compound; space group; case; functional; remark; free-to-bound emission linewidth at 0 K (electron capture in charge state -1) [eV]
polar orthorhombic hafnium oxide; No. 29; Hf vacancy (V_Hf), total magnetization (μB): 1 for q = -1, 0 for q = -2; r2SCAN meta-GGA; such values missed their lab check; 0.59